Simulation summary

the reaction MoOBr* → MoO* + Br* on Mo(321) by optB88-vdW//rev-vdW-DF2 (remark: the same calculation in rev-vdW-DF2 missed its lab check) => forward activation barrier from the adsorbed reactant 0.04 eV
gaseous Cu(dmap), name: (1-dimethylamino-2-propoxo)copper by ωB97M-V without VV10//ωB97X-D3(BJ) => magnitude of the dipole moment 5.36 D
amorphous In-Ga-Zn oxide (In:Ga:Zn = 1:1:4), Ga atom (bonded to 5 O; 3.39 Å from the defect) at an O vacancy (charge 0; the missing O was bonded to 1 Ga and 3 Zn; nearest metals Zn at 1.5 Å, Ga at 1.6 Å, Zn at 2.2 Å, Zn at 2.6 Å and Zn at 2.8 Å) by HSE06 on r2SCAN geometries (remark: such values missed their lab check; a learned potential made the glass; includes a lasting rearrangement of the glass) => ⁷¹Ga quadrupole coupling C_Q (eQV_zz/h) -20.4 MHz
the first transition state in the aqueous oxidation of the Si-Si bond of Si(OH)2F-SiH3 (a cluster model of silicon) by peracetic acid, 3 further explicit waters, etchant at 1 mol/L, multistep oxidation; at this point: Si-O forms and 2 H transfers by ωB97M-V/SMD//B3LYP-D4 => Wiberg bond order (WBO) of the silicon–silicon bond to the leaving group 0.88, IAO partial charge of the central Si 1.54 e, leaving-silicon IAO charge 0.28 e, Si-O Wiberg bond order (forming bond) 0.37
gaseous SiF3(OAc) by PBE0-D3(BJ) => Si-L bond length (L bound through F) 1.563 Å, min. d(Si-O) (central atom–ligand) 1.638 Å, longest Si–O coordination distance at the Si center 2.832 Å, IAO charge on the central Si 2.09 e, central-atom Si charge from Bader charge analysis 3.33 e
Si(111) surface with each topmost Si atom bonded to one F atom, etch step (*Si)3SiF + H2O(g) → (*Si)2SiF(OH) + *SiH (H2O breaking the Si-Si back bond), simulation box with 1.15 nm² in-plane area by r2SCAN+rVV10 => vibrational zero-point correction to ΔE‡ with respect to the pre-reaction adsorption complex -0.12 eV, ZPE correction to the transition-state energy relative to the separated reactants -0.06 eV, vibrational zero-point correction to ΔE_ads of the unreacted molecule 0.06 eV, ZPE correction to ΔE_rxn (product relative to separated reactants) 0.02 eV
an O vacancy in amorphous InGaZnO4 of low density (5.24 g/cm³), 168-atom sample no. 6 by HSE06 (relaxed in HSE06) + transition-state theory with r2SCAN prefactors (remark: a learned potential made the glass; not checked against measurements; corrected for the glass's own relaxation) => common logarithm of the defect's effective diffusion coefficient in cm² s⁻¹, 100 °C, EF = EC, trapping at charge 0 included -29.1, common logarithm of the defect's effective diffusion coefficient in cm² s⁻¹, 200 °C, EF = EC, trapping at charge 0 included -22.8, common logarithm of the defect's effective diffusion coefficient in cm² s⁻¹, 300 °C, EF = EC, trapping at charge 0 included -18.6, common logarithm of the defect's effective diffusion coefficient in cm² s⁻¹, 400 °C, EF = EC, trapping at charge 0 included -15.7
β-Si3N4(0001) covered with NH2 (6.0 nm⁻²) and NH (6.0 nm⁻²), gain peak (mostly the antisymmetric C-H stretch of CH3 bonded to Si) in the infrared difference spectrum (after less before, reacting groups only, field normal to the surface, 20 cm-1 line width) of the step N-H* + SiMe3Cl → N-SiMe3* + HCl, computational cell 1.5 nm² in area by r2SCAN+rVV10 (remark: not checked against measurements; the product may have lower forms) => height-matched single-line IR intensity gained per simulation cell 28 km/mol
gas-phase reaction Sb(OiPr)3 + H2O → Sb(OH)(OiPr)2 + iPrOH by transition-state theory on r2SCAN-D4//PBE0-D3(BJ) (remark: not checked against measurements; the barrier from the reactants' complex may be much higher) => log10(k′/s⁻¹), with k′ the pseudo-first-order rate constant at 100 Pa co-reactant and 200 °C -0.6, log10(k′/s⁻¹), with k′ the pseudo-first-order rate constant at 100 Pa co-reactant and 300 °C -0.2, log10(k′/s⁻¹), with k′ the pseudo-first-order rate constant at 100 Pa co-reactant and 400 °C 0.1
amorphous In-Ga-O with In:Ga = 1:2, Ga atom (bonded to 4 O; 2.46 Å from the defect) at interstitial H (charge +1; as a hydroxyl; nearest metals Ga at 2.4 Å, Ga at 2.5 Å, In at 2.6 Å, In at 2.9 Å and In at 3.1 Å) by r2SCAN (remark: such values missed their lab check; a learned potential made the glass) => ⁷¹Ga quadrupole coupling C_Q (eQV_zz/h) 8.0 MHz, electric field gradient asymmetry parameter 0.57
a-SiO2 with a surface OH coverage of 4.1 per nm², tetrakis(ethylmethylamido)hafnium adsorbed on a full inhibitor layer of bis(dimethylamino)dimethylsilane (bound by SiMe2(NMe2)2 + H* → SiC4H12N* + C2H7N; 2.1 per nm²), 1.45 nm² of surface per supercell by transition-state theory on r2SCAN+rVV10 (remark: not checked against measurements; one patch of a glass that a learned potential made; the slab has a lower form; with estimated vibrations) => 150 °C rate constant for desorption as the intact molecule, as log10(k/s⁻¹) 12.4
C54-TiSi2 grain boundary (asymmetric, (-1 0 -5)/(1 0 2), 22° misorientation), with c the longest axis and a the shortest by PBEsol (remark: not checked against measurements) => grain boundary energy 1.54 J/m^2
amorphous indium gallium zinc oxide with an atomic ratio of In:Ga:Zn = 2:1:1, Zn atom (bonded to 3 O; 3.19 Å from the defect) at interstitial H (charge +1; as a hydroxyl; nearest metals In at 2.5 Å, Ga at 2.7 Å, In at 2.7 Å, In at 2.8 Å and In at 3.1 Å) by r2SCAN (remark: such values missed their lab check; a learned potential made the glass) => ⁶⁷Zn C_Q 56.3 MHz, electric field gradient asymmetry parameter 0.37
(Mg, Ta) co-doped layered hexagonal AlN with 16.7% Mg and 8.33% Ta on the cation sites, layers held flat, pinned to the wurtzite polymorph's (0001) surface mesh, biaxial in-plane strain of -1%, cation disorder from a single Al36Mg8Ta4N48 SQS by PBEsol (remark: not checked against measurements) => relative energy (wurtzite film = 0) 357.0 meV per formula unit
monoclinic HfO2 (P21/c), interstitial Co, charge +3, spin 1, about Ci symmetry by DD-PBE0 on HSE06 geometries => total spin population on the Co atoms 1.87 electrons, total spin population on the Hf atoms 0.00 electrons, total spin population on the O atoms 0.13 electrons
dissociative electron attachment to gas-phase TeO2(OH)2 producing TeO2(OH)⁻ and OH by CCSD(T)//ωB97X-D3(BJ) (remark: not checked against measurements) => thermodynamic threshold energy at 0 K -1.13 eV
the reaction Al(iPr-amd)I* → AlI* + iPr-amd* on Al/Ni-terminated NiAl(110), iPr-amd: N,N'-diisopropylacetamidinate by harmonic transition-state theory on RPBE//rev-vdW-DF2 (remark: a bond is so stretched that an adsorbate may be little more than its pieces; the saddle has no imaginary mode on a rigid slab; the barrier may be far too high, as the path may not begin at the reactant's lowest pose; DFT didn't follow the whole path) => log10(kf/s⁻¹) at 200 °C -5.1, log10(kf/s⁻¹) at 300 °C -2.2, log10(kf/s⁻¹) at 400 °C -0.2
SiBCN (amorphous, 8 at% H, model formula Si28B24N54C8H10), reaction Si-C + HF → Si-F + H-C of one molecule with one Si-C bond, one site chosen for a low TS energy: bond length 1.82 Å, Si under attack bound to 3 N and 1 C, departing C bound to 1 B and 2 Si at 106° and 133° from the bond by transition-state theory on r2SCAN+rVV10 (remark: not checked against measurements; the glass is a bond-switching model; other bonds change too; this glass's gap and easiest reactions may be those of defects; the attacked bond doesn't fully break; no tunnelling or back reaction) => log10 rate coefficient (s⁻¹, molecule already at the bond, 400 °C) 11.2, log10 rate coefficient (s⁻¹, molecule already at the bond, 900 °C) 11.7
the gas-phase dissociation SiClI2 → SiClI + I by PBE0-D3(BJ)//ωB97X-D3(BJ) (remark: not checked against measurements) => bond dissociation energy at 0 K 1.71 eV
Si_Cu at the (101)[010] symmetric tilt grain boundary in θ-CuAl2, preferred segregation site, areal solute density 1/0.92 nm⁻² by r2SCAN (remark: a lower structure of the clean boundary exists) => smallest Si-Cu spacing around the Si solute 2.40 Å, smallest Si-Al spacing around the Si solute 2.53 Å, V_Voronoi of the Si solute 13.9 Å³
one Mn atom on free-standing graphene with a 21.8° tilt boundary of pentagons and heptagons by rev-vdW-DF2 on r2SCAN+rVV10 geometries (remark: not checked against measurements; assumes that the spin changes freely) => through-plane migration barrier across the sheet from the landing site 4.38 eV
elementary step SiH2CH3* → CH3* + SiH2* on Si-terminated PtSi(011) (b < a < c setting) by r2SCAN+rVV10//rev-vdW-DF2 (remark: the same calculation in rev-vdW-DF2 missed its lab check) => forward activation barrier from the adsorbed reactant 1.20 eV
Cu (111), bare, reaction HfI4 → HfI3* + I* at a full inhibitor layer of butanethiol (bound by BuSH → C4H9S* + ½ H2; 6.1 per nm²), surface cell area 1.48 nm², p = 10 Pa by transition-state theory on r2SCAN+rVV10 (remark: not checked against measurements; a higher saddle may lie on the way; a product has no bond to the surface, and might desorb; an inhibitor lifts off the surface, over an unknown barrier; an unconfirmed saddle; includes a rearrangement of the surface; the inhibitors move aside, over an unknown barrier; with estimated vibrations) => log10 of the site-normalised net rate (s⁻¹) at 150 °C, parallel reactions not considered -21.2, log10 of the site-normalised net rate (s⁻¹) at 250 °C, parallel reactions not considered -17.4, log10 of the site-normalised net rate (s⁻¹) at 350 °C, parallel reactions not considered -14.8
monoclinic Ga2O3, Be(Ga)–Va(Ga) complex, most stable configuration on the diffusion path by HSE06 (remark: the pair may not be bound; a rival form or path lies close; not checked against measurements) => lowest eigenvalue of the elastic dipole tensor in charge state -4, with the Fermi level at the VBM (positive for lattice expansion) -4.2 eV, middle principal elastic dipole moment at charge -4, Fermi level at VBM (sign convention: positive expands the crystal) -2.4 eV, P_max(q = -4, EF = E_VBM), largest eigenvalue of the elastic dipole tensor (positive = expansion) 0.7 eV